According to ωB97M-V/SMD//B3LYP-D4, the second transition state for In–O bond cleavage in In(OH)2(H2O)-OIn(OH)2(H2O) (In2O3 cluster model) by HF in aqueous solution (3 further explicit waters, etchant at 1 mol/L, a path on which the metal first binds the new group; at this point: In-O breaks) has a Wiberg bond order between the central In and the leaving O of 0.07.
According to DFT-LDA, wurtzite AlN co-doped with Ca (25% of cation sites) and Sn (25% of cation sites) (relaxed lattice parameters and positions (zero stress), one Al24Ca12Sn12N48 SQS, no configurational averaging) (remark: the same calculation in r2SCAN+rVV10 missed its lab check; the gap is narrow, which makes responses unsure) has a high-frequency dielectric constant perpendicular to the c axis of 5.79 and an electronic dielectric constant along [0001] of 6.07.
At the optB88-vdW//rev-vdW-DF2 level, SiH4 adsorbed on Si-terminated Mo3Si(110) precovered with 7.4 Br per nm² (1.35 nm² cell) (remark: the same calculation in rev-vdW-DF2 missed its lab check on clean surfaces) shows an adsorption energy E_ads (negative = bound) of -0.25 eV.
According to GGA-PBEsol, Mn substituting for Mo at the coincidence interface of tetragonal MoSi2(110) with Ta-terminated WC-type TaN(0001) (one solute atom per 0.71 nm², matched at 4:9 surface cells, rotated by 0.1°, TaN strained by 2.8% and 2.5%) (remark: the same calculation in r2SCAN missed its lab check; an idealized interface, with no sites tried inside the TaN; the conductor would break within itself first) has a change in ideal work of separation per segregant atom, Rice-Wang thermodynamic model, segregant on the MoSi2 fracture surface (negative if embrittling) of -0.06 eV.
At the r2SCAN on r2SCAN+rVV10 geometries level, a surface O atom (bonded to H and Si, and to Al of the adsorbate; 3.4 Å below the adsorbate-free surface's top heavy atom) beside intact adsorbed AlMeCl2 on TMS-functionalized α-cristobalite SiO2(101) with 2.4 O-TMS and 2.4 OH per nm² (coverage 0.61 × 10¹⁴ cm⁻²) (remark: one of several forms of this termination) shows an O Bader charge (ground state) of -1.54 e and a Bader charge of O with the core hole (hole charge included) of -0.96 e.
According to rev-vdW-DF2, TiCl4 adsorbed on Al-terminated γ-TiAl(110) precovered with 8.8 CH3 per nm² (cell cross-section 1.37 nm^2) (remark: the surface itself rearranges; the layer rearranges into a higher form than its reference, and a lower one may exist; the layer has a lower arrangement that the search missed; the search may have missed a lower arrangement of the layer; may include a further rebuilding of the surface; the layer is metastable) has a shortest adsorbate-surface Ti-Ti bond length of 2.74 Å, a shortest Ti–Al bond length between adsorbate and surface of 2.82 Å, a shortest Cl–Al bond length between adsorbate and surface of 2.35 Å and a longest Ti–Cl bond in the adsorbed species of 2.40 Å.
According to optB88-vdW//rev-vdW-DF2, atomic Br adsorbed on Si-terminated tetragonal MoSi2(112) precovered with 12.1 O per nm² (1.24 nm² cell) (remark: the same calculation in rev-vdW-DF2 missed its lab check on clean surfaces; the surface itself rearranges; the layer rearranges into a higher form than its reference, and a lower one may exist; the layer has a lower arrangement that the search missed; may include a further rebuilding of the surface) has an adsorption energy E_ads (negative = bound) of -3.33 eV and an adsorption energy relative to that on the clean surface (positive = destabilized) of -0.08 eV.
According to ωB97M-V/SMD//B3LYP-D4, the transition state in the aqueous oxidation of the Si-As bond of SiH2(OH)-AsH2 (a cluster model of arsenic-doped silicon) by ClO⁻ (3 further explicit waters, etchant at 1 mol/L, one-step oxidation; at this point: Si-O forms, As-O forms, Si-As breaks and O-Cl breaks) has a Wiberg bond order between the central Si and the leaving As of 0.94, an intrinsic atomic orbital partial charge on the central silicon atom of 0.97 e, a leaving-arsenic IAO charge of -0.12 e and a forming-bond Si–O Wiberg index of 0.18.